First-principles data

formula, case, theory, remark, initial-state ΔBE(Ga 1s) vs. the Ga mean in the defect-free film [eV], initial-state ΔBE(Ga 1s) vs. the same atom without the defect [eV]
a-InGaO (In:Ga = 1:2), "Ga atom (bonded to 5 O; 3.34 Å from the defect) at an O vacancy holding one H (charge -1; as H on metal; the missing O was bonded to 2 In and 1 Ga; nearest metals Ga at 1.6 Å, In at 2.4 Å, In at 2.5 Å, Ga at 3.2 Å and Ga at 3.4 Å)", r2SCAN meta-GGA, "not checked against measurements; a learned potential made the glass; metals trap two of the electrons, and in HSE06 such forms are almost never as stable as charge +1; includes a lasting rearrangement of the glass; without the cell's charged background, about 0.2 eV higher per unit of positive charge; with the core hole its sign may differ", 0.09, 0.04
amorphous Ga2O3, "Ga atom (bonded to 4 O; 3.41 Å from the defect) at interstitial H (charge -1; as H on metal; nearest metals Ga at 1.6 Å, Ga at 1.9 Å, Ga at 2.9 Å, Ga at 3.0 Å and Ga at 3.4 Å)", r2SCAN meta-GGA, "not checked against measurements; a learned potential made the glass; usually not the lowest form at this charge; includes a lasting rearrangement of the glass; without the cell's charged background, about 0.2 eV higher per unit of positive charge; with the core hole its sign may differ", -0.17, -0.03
amorphous Ga-Zn oxide (Ga:Zn = 2:1), "Ga atom (bonded to 4 O; 3.20 Å from the defect) at an O vacancy (charge +2; the missing O was bonded to 2 Ga and 1 Zn; nearest metals Zn at 2.6 Å, Zn at 3.0 Å, Ga at 3.1 Å, Ga at 3.2 Å and Ga at 3.6 Å)", r2SCAN meta-GGA, "not checked against measurements; a learned potential made the glass; without the cell's charged background, about 0.2 eV higher per unit of positive charge; with the core hole its sign may differ", 0.38, 0.04
amorphous indium gallium zinc oxide with an atomic ratio of In:Ga:Zn = 2:3:1, "Ga atom (bonded to 4 O; 3.28 Å from the defect) at an O vacancy (charge 0; the missing O was bonded to 1 In and 2 Ga; nearest metals Ga at 1.5 Å, In at 1.9 Å, Ga at 2.4 Å, Ga at 3.3 Å and Ga at 3.7 Å)", r2SCAN meta-GGA, not checked against measurements; a learned potential made the glass; with the core hole its sign may differ, 0.08, -0.04
amorphous indium gallium zinc oxide with an atomic ratio of In:Ga:Zn = 1:4:1, "Ga atom (bonded to 5 O; 2.48 Å from the defect) at interstitial H (charge -1; as a hydroxyl; nearest metals Zn at 2.4 Å, Ga at 2.5 Å, In at 2.6 Å, Zn at 2.7 Å and Zn at 2.7 Å)", r2SCAN meta-GGA, "not checked against measurements; a learned potential made the glass; it may ionize in a larger cell; metals trap two of the electrons, and in HSE06 such forms are almost never as stable as charge +1; without the cell's charged background, about 0.2 eV higher per unit of positive charge; with the core hole its sign may differ", -0.27, -0.21
amorphous In-Ga oxide (In:Ga = 1:1), "Ga atom (bonded to 4 O; 3.15 Å from the defect) at an O vacancy (charge +2; the missing O was bonded to 2 In and 1 Ga; nearest metals In at 2.1 Å, In at 2.7 Å, Ga at 3.0 Å, Ga at 3.0 Å and Ga at 3.2 Å)", r2SCAN meta-GGA, "not checked against measurements; a learned potential made the glass; includes a lasting rearrangement of the glass; without the cell's charged background, about 0.2 eV higher per unit of positive charge; with the core hole its sign may differ", -0.02, -0.03
a-GaZnO (Ga:Zn = 5:1), "Ga atom (bonded to 4 O; to 5 O without the defect; 2.19 Å from the defect) at an O vacancy (charge +2; the missing O was bonded to 3 Ga; nearest metals Ga at 2.0 Å, Ga at 2.2 Å, Ga at 2.2 Å, Ga at 3.1 Å and Ga at 3.6 Å)", r2SCAN meta-GGA, "not checked against measurements; a learned potential made the glass; without the cell's charged background, about 0.2 eV higher per unit of positive charge; with the core hole its sign may differ", 0.64, 0.68
amorphous In-Ga oxide (In:Ga = 1:5), "Ga atom (with a share of the trapped electrons; neighbours O at 1.96, 1.97, 2.00 and 2.05 Å; nearest metal Ga at 2.50 Å; 1.79 Å from the defect) at an O vacancy (charge 0; the missing O was bonded to 3 Ga; nearest metals Ga at 1.4 Å, Ga at 1.8 Å, Ga at 2.2 Å, Ga at 3.4 Å and Ga at 3.4 Å)", r2SCAN meta-GGA, not checked against measurements; a learned potential made the glass; with the core hole its sign may differ, 0.01, 0.04
amorphous In-Ga oxide (In:Ga = 3:1), "Ga atom (bonded to 4 O; 3.68 Å from the defect) at an O vacancy holding one H (charge -1; as H on metal; the missing O was bonded to 3 In and 1 Ga; nearest metals In at 2.1 Å, In at 2.2 Å, Ga at 2.5 Å, In at 2.7 Å and In at 3.6 Å)", r2SCAN meta-GGA, "not checked against measurements; a learned potential made the glass; it may ionize in a larger cell; metals trap two of the electrons, and in HSE06 such forms are almost never as stable as charge +1; without the cell's charged background, about 0.2 eV higher per unit of positive charge; with the core hole its sign may differ", 0.14, -0.05
amorphous In-Ga-Zn oxide (In:Ga:Zn = 2:1:3), "Ga atom (bonded to 5 O; 3.69 Å from the defect) at interstitial H (charge +1; as a hydroxyl; nearest metals Zn at 2.4 Å, Zn at 2.5 Å, In at 2.5 Å, Ga at 2.7 Å and In at 2.7 Å)", r2SCAN meta-GGA, "not checked against measurements; a learned potential made the glass; includes a lasting rearrangement of the glass; without the cell's charged background, about 0.2 eV higher per unit of positive charge; with the core hole its sign may differ", -0.06, -0.13
amorphous indium gallium zinc oxide with an atomic ratio of In:Ga:Zn = 1:3:2, "Ga atom (with a share of the trapped electrons; neighbours O at 1.82, 1.86 and 2.05 Å; nearest metal In at 2.57 Å; 2.34 Å from the defect) at interstitial H (charge -1; as a hydroxyl; nearest metals Ga at 2.3 Å, Zn at 2.4 Å, Zn at 2.7 Å, In at 2.8 Å and Ga at 2.8 Å)", r2SCAN meta-GGA, "not checked against measurements; a learned potential made the glass; metals trap two of the electrons, and in HSE06 such forms are almost never as stable as charge +1; includes a lasting rearrangement of the glass; without the cell's charged background, about 0.2 eV higher per unit of positive charge; with the core hole its sign may differ", 0.27, 0.55
a-InGaO (In:Ga = 2:1), "Ga atom (neighbours O at 1.85, 1.87, 2.03 and 2.08 Å; H at 1.80 Å; nearest metal In at 3.20 Å; 1.8 Å from the defect) at an O vacancy holding one H (charge -1; as H on metal; the missing O was bonded to 2 In and 1 Ga; nearest metals Ga at 1.9 Å, In at 2.2 Å, In at 2.3 Å, In at 3.0 Å and In at 3.6 Å)", r2SCAN meta-GGA, "not checked against measurements; a learned potential made the glass; it may ionize in a larger cell; metals trap two of the electrons, and in HSE06 such forms are almost never as stable as charge +1; includes a lasting rearrangement of the glass; without the cell's charged background, about 0.2 eV higher per unit of positive charge; with the core hole its sign may differ", 0.71, 0.58